Calculated properties

- AlP in F-43m, undissociated screw dislocation, Burgers vector 1/2⟨110⟩, line along ⟨110⟩, core structure: glide set, reconstructed with a double period, dipole array with cores 19 Å apart: r²SCAN (remark: this method missed its lab check) core energy above that of the lowest structure in r2SCAN 0.039 eV/Å
- GaP in F-43m, undissociated screw dislocation, Burgers vector 1/2⟨110⟩, line along ⟨110⟩, core structure: shuffle set, in the middle of a six-membered ring, dipole array with cores 19 Å apart: dielectric-dependent r2SCAN hybrid on r2SCAN geometries (remark: the same calculation in r2SCAN missed its lab check; the lowest core is split in two, so its energy depends on the cell) core energy above that of the lowest structure in r2SCAN 0.064 eV/Å
- ZnSe in F-43m, undissociated screw dislocation, Burgers vector 1/2⟨110⟩, line along ⟨110⟩, core structure: shuffle set, in the middle of a six-membered ring, dipole array with cores 20 Å apart: r²SCAN (remark: this method missed its lab check) core energy above that of the lowest structure in r2SCAN 0.001 eV/Å
- SiC in P63mc, basal Shockley partial with an angle of 30° between its Burgers vector and line direction, 4H polytype, Burgers vector 1/3⟨1-100⟩, line along ⟨11-20⟩, glide plane (0001), core structure: shuffle set, without the glide set's core column, dipole array with cores 17 Å apart: r²SCAN (remark: this method missed its lab check; the cell has little or no gap, so it may not be converged; the structures' cores lie at unlike spacings) core energy above that of the lowest structure in r2SCAN (mean of the C and Si cores) 0.868 eV/Å
- BAs in F-43m, Shockley partial with its Burgers vector at 30° to the dislocation line, Burgers vector 1/6⟨112⟩, line along ⟨110⟩, glide plane (111), core structure: shuffle set, without the glide set's core column, dipole array with cores 16 Å apart: HSE06 on r2SCAN geometries (remark: the same calculation in r2SCAN missed its lab check; the structures' cores lie at unlike spacings) core energy above that of the lowest structure in r2SCAN (mean of the As and B cores) 0.688 eV/Å
- GaSb in F-43m, perfect screw dislocation, Burgers vector 1/2⟨110⟩, line along ⟨110⟩, core structure: shuffle set, in the middle of a six-membered ring, dipole array with cores 21 Å apart: HSE06 on r2SCAN geometries (remark: the same calculation in r2SCAN missed its lab check; the lowest core is split in two, so its energy depends on the cell) core energy above that of the lowest structure in r2SCAN 0.111 eV/Å
- AlN in P63mc, basal Shockley partial with an angle of 30° between its Burgers vector and line direction, Burgers vector 1/3⟨1-100⟩, line along ⟨11-20⟩, glide plane (0001), core structure: shuffle set, without the glide set's core column, dipole array with cores 14 Å apart: HSE06 on r2SCAN geometries (remark: the same calculation in r2SCAN missed its lab check) core energy above that of the lowest structure in r2SCAN (mean of the Al and N cores) 0.739 eV/Å